Computed values

Compound, Space group, System, experiment, Functional, Remark, Result
LiCa2PO, P4/mmm, -, -, MACE-MPA-0 (machine-learned potential), -, second-order elastic constant C44 42.15 GPa; polycrystalline Poisson's ratio ν (Hill average) 0.211; aggregate compressional wave velocity V_P 6.979 km/s; transverse sound velocity v_t of the polycrystalline aggregate 4.225 km/s; Debye temperature (elastic) 534.4 K
Ca2SrWO6, "C2/m, monoclinic", -, -, r²SCAN+D3(BJ), -, V/N 13.9 Å³ per atom
SnGeO4, "P2/c, monoclinic", -, -, r²SCAN+D3(BJ)-ATM, -, theoretical band gap E_g 2.48 eV
Ga3Al2P3Sb2, "Imm2, orthorhombic", -1% biaxial strain parallel to (001), -, r²SCAN, -, lattice parameter a 4.014 angstrom; b-axis length 20.14 angstrom; unit-cell parameter c 5.747 angstrom; volumetric mass density 4.286 g/cm^3; mean distance to the closest neighbouring atom 2.410 angstrom; shortest Sb–X distance (X in the first shell) 2.578 angstrom
Cs2AuI, "R-3m, rhombohedral", -, -, WC, doubtful, harmonic average of the effective mass of holes over crystal directions 1.757 m_e
Bi2O2Te, I4/mmm, -, -, r²SCAN, without LO-TO splitting, ω_max(Γ) 395 1/cm
Ti3GeO8, "P-4m2, tetragonal", -, -, HSE06, -, theoretical band gap E_g 5.19 eV
Tl2CdZnF6, "P4/mmm, tetragonal", external pressure of 2 GPa, -, HSE06, -, theoretical band gap E_g 5.08 eV
RbAlIn2Cl6, "R3, rhombohedral", -, -, mBEEF, doubtful: it includes the strain energy of another functional's geometry, formation energy per atom -1.50 eV/atom
TaIrNi, P63/mmc, -, -, PBEsol, -, V/N 13.8 Å³ per atom
K4SnPbSe2Te2, "Pm, monoclinic", -, -, TM, -, harmonic average of the effective mass of holes over crystal directions 0.515 m_e
Mg4S2SeTe, "Cm, monoclinic", -, -, LDA, doubtful: it includes the strain energy of another functional's geometry, formation energy per atom -1.24 eV/atom
BaRh2Sb2, "I4/mmm, tetragonal", -, -, PBEsol, -, V/N 24.0 Å³ per atom
wurtzite ZnS, P63mc, +6.75% shear strain between [1-100] and [0001], "unstrained ZnS (2H, P63mc): band gap = 3.91 eV (2 K, gap at Gamma)", HISS, -, theoretical smallest direct gap 3.852 eV; strain energy 8.763 meV/atom; τ_shear 2.116 GPa
Ag2HgGeSe4, "I-4, tetragonal", -, -, MACE-MPA-0 (machine-learned potential), -, Hill-averaged shear modulus G_H 11.15 GPa; VRH Young's modulus 30.69 GPa; second-order elastic constant C11 53.42 GPa; second-order elastic constant C12 38.63 GPa; second-order elastic constant C13 36.65 GPa; second-order elastic constant C33 44.59 GPa
Pt2Ge, "I4/mmm, tetragonal", -, -, r²SCAN, -, V/N 16.6 Å³ per atom
HgCd3S3Te, "R3m, rhombohedral", -, -, PBEsol, -, formation energy per atom -0.47 eV/atom
ZrTiS4, "P-3m1, trigonal", -0.75% biaxial strain parallel to (0001), -, r²SCAN+D3(BJ), -, lattice parameter a 3.521 angstrom; unit-cell parameter c 11.53 angstrom; volumetric mass density 3.584 g/cm^3; mean distance to the closest neighbouring atom 2.488 angstrom; shortest Ti–X distance (X in the first shell) 2.444 angstrom; longest Ti bond length in the first coordination shell 2.444 angstrom
Pd3Pt3Cu2, Immm, -, -, PET-OMat-S (machine-learned potential), -, bulk modulus B_0 187 GPa
Mg2Cd3SSe4, "R3m, rhombohedral", -, -, r²SCAN0, -, theoretical band gap E_g 2.97 eV
Ba2InRh3O8, "R3m, rhombohedral", -, -, PBEsol, -, V/N 14.9 Å³ per atom
Ga4NP2Sb, "P-4m2, tetragonal", -, -, HSE03, -, lowest q = 0 optical phonon frequency ν_opt (minus sign if imaginary) 57.17 1/cm
MoTi2Al, "Fm-3m, cubic", keeping the MoMn2Al lattice, -, r²SCAN+SOC, -, density of states within about 0.2 eV of the Fermi energy 0.644 states/eV per atom
α-NbPd3, -, -, -, HSE06, without LO-TO splitting, ω_max(Γ) 213 1/cm